Simulation summary

Task: estimate the HSE06 hybrid DFT result for C6H13Cl2CoN5O4 (P-1).
Answer: calculated direct band gap 3.04 eV

Task: estimate the HSE06 hybrid DFT result for Ba3CaBi2O9 (Immm).
Answer: calculated direct band gap 1.88 eV, calculated band-gap energy (incl. SOC) 1.93 eV and calculated smallest same-k valence-to-conduction gap with SOC 1.93 eV